Computed values

According to r²SCAN, CaIr2O5 (Cmcm) has a mass density of 8.81 g/cm^3, an E_compound − E_competing phases of 123 meV per atom and an E_coh of 5.24 eV per atom.
According to r²SCAN, AuAl (P213) has a mass density of 11.24 g/cm^3, an E_compound − E_competing phases of 98 meV per atom, an E_coh of 3.82 eV per atom and a total DOS at the Fermi energy of 0.15 per eV per atom. In the lab, AuAl (distorted MnP (B31) type, P21/m) shows a density of 11 g/cm³ (X-ray density, Guinier X-ray diffraction).
According to r2SCAN+rVV10, ScGe3As5 (P3m1) has a mass density of 5.19 g/cm^3, an E_compound − E_competing phases of 91 meV per atom, an E_coh of 3.83 eV per atom and a total DOS at the Fermi energy of 0.11 per eV per atom.
At the r2SCAN+rVV10 level, Ag5SbPON (P-1) shows a mass density of 7.81 g/cm^3, an E_compound − E_competing phases of 77 meV per atom, an E_coh of 3.68 eV per atom and a total DOS at the Fermi energy of 0.20 per eV per atom.
According to r2SCAN+rVV10, NbP2Se7 (Cccm) has a mass density of 4.39 g/cm^3, an E_compound − E_competing phases of -2 meV per atom and an E_coh of 3.64 eV per atom.
At the r2SCAN+rVV10 level, VBS3 (R-3) shows a mass density of 3.05 g/cm^3 and an E_coh of 4.91 eV per atom.
According to r2SCAN+rVV10, AuRhGe2S6 (C2/c) has a mass density of 5.01 g/cm^3, an E_compound − E_competing phases of 62 meV per atom and an E_coh of 3.99 eV per atom.
According to r2SCAN+rVV10, BiNbSe4 (P3) has a mass density of 6.56 g/cm^3, an E_compound − E_competing phases of 33 meV per atom, an E_coh of 4.02 eV per atom and a total DOS at the Fermi energy of 0.22 per eV per atom.
According to r²SCAN, YFeAl (Pnma) has a mass density of 4.85 g/cm^3, an E_compound − E_competing phases of 116 meV per atom, an E_coh of 4.33 eV per atom and a total DOS at the Fermi energy of 0.42 per eV per atom.
According to r²SCAN, In4Os3TcO14 (R-3m) has a mass density of 8.85 g/cm^3, an E_compound − E_competing phases of 44 meV per atom and an E_coh of 5.09 eV per atom.
According to r2SCAN+rVV10, Ag2BiGeO5 (P21/c) has a mass density of 7.28 g/cm^3, an E_compound − E_competing phases of 75 meV per atom and an E_coh of 4.04 eV per atom.
At the r2SCAN+U+rVV10 level, RbFe12Si16O48 (C2) shows a mass density of 3.42 g/cm^3 and an E_compound − E_competing phases of 31 meV per atom.
At the r²SCAN level, CuNiF7 (P-1) shows a mass density of 3.89 g/cm^3 and an E_coh of 3.19 eV per atom.
At the r2SCAN+U level, Cs4AgCu4ZnHf2F24 (C2/m) shows a mass density of 4.72 g/cm^3 and an E_compound − E_competing phases of 13 meV per atom.
According to r2SCAN+U, VP2O6 (C2/c) has a mass density of 3.14 g/cm^3 and an E_compound − E_competing phases of 13 meV per atom.
At the r²SCAN level, Ir3SbO8 (Immm) shows a mass density of 10.44 g/cm^3, an E_coh of 4.95 eV per atom and a total DOS at the Fermi energy of 0.245 per eV per atom.